First-principles data

When tetragonal Br5 Cl1 Cs2 Ge1 (No. 107) is calculated with PET-OMAD-S+D3(BJ) (machine-learned potential), the ΔH_f is -1.47 eV atom⁻¹.

When Ta3FeRh2 (P4/mmm) is calculated with hybrid DFT (HSE06), the ΔH_f is -0.23 eV atom⁻¹.

We ran DFT-PBEsol on rhombohedral Au2 Sb1 Sn1 (No. 160) and found that its ΔH_f is -0.06 eV atom⁻¹.

We ran DFT-PBEsol on tetragonal Al2 As1 Cu1 S2 (No. 119) and found that its ΔH_f is -0.66 eV atom⁻¹.